When chalcopyrite ZnSiP2 (space group I-42d) (-2.4% biaxial strain in the (110) plane) is calculated with HSE, the calculated minimum direct band gap is 1.667 eV, the hole effective mass mh* harmonically averaged over directions is 0.298 m_e, the strain energy Es is 13.96 meV/atom and the avg. in-plane stress (+ = tension) is -4.974 GPa. In the lab, unstrained ZnSiP2 (I-42d) shows a smallest direct gap of 3.03 eV (80 K, thermoreflection) and a hole mass of 0.4 m_e (300 K, Hall effect).
We ran HSE on GeAs2Te4 (space group R-3m) and found that its calculated minimum direct band gap is 0.482 eV.
When trigonal InSiTe3 (space group #162) (+1% isotropic strain within the (0001) plane) is calculated with HSE06+D3, the calculated minimum direct band gap is 1.318 eV, the strain energy Es is 1.871 meV/atom and the avg. in-plane stress (+ = tension) is 0.946 GPa.
We ran DD-r²SCANH on Ba4Ga6O12S (space group I-43m) and found that its calculated minimum direct band gap is 4.771 eV and its median energy of optical excitations is 11.75 eV.